## Zr5Bi3N (No. 193)
r²SCAN results
resistivity times mean free path along worst axis: 38.4 ×10⁻¹⁶ Ω m²

## Ca5MgSe6 (No. 12)
r2SCAN with spin–orbit coupling results
valence split off energy: 0.40 eV
valence spin splitting: 0.00 meV
valence spin splitting coefficient α: 0.00 eV Å
conduction spin splitting: 0.00 meV
conduction spin splitting coefficient α: 0.00 eV Å

## NpBr4F (No. 87)
r2SCAN+rVV10 results
net magnetic moment: 0.33 μB/atom

## TbFe(CN)6·4H2O (Cmcm)
r2SCAN+rVV10 results
elastic constant (C44): 21.3 GPa
elastic constant (C55): 11.0 GPa
elastic constant (C66): 9.5 GPa